With HSE06 on r2SCAN+rVV10 geometries, we obtain for a rutile TiO2 supercell (8 formula units) with 3 Ge substituting for Ti (one SQS supercell relaxed to zero stress, C2/m symmetry) (remark: not checked against measurements) a calculated Eg of 3.35 eV. Calculations on TiO2 in the rutile structure with Sc on 2 of the Ti sites and 1 O site left vacant in 8 formula units (lowest arrangement found, (110) film clamped to the lattice of RuO2, space group Imm2) with DFT-LDA (remark: not checked against measurements; for one orientation of the dopants) yield a calculated Eg of 2.44 eV. With rev-vdW-DF2 with spin-orbit coupling, we obtain for untwisted double-layer WSe2 with staggered AbA BcB stacking order (under +2% biaxial strain, stacking listed bottom to top, anions in uppercase) (remark: not checked against measurements) a calculated Eg of 0.98 eV. With HSE, we obtain for monoclinic (P21/c) HfO2 with Al on 6.25% of the cation sites and compensating vacancies on 1.56% of the O sites, with the dopants filling adjacent cation planes in turn, normal to the polar phase's c axis (stress-free, Hf30Al2O63 cell) (remark: not checked against measurements) a calculated Eg (counting any defect levels) of 5.78 eV.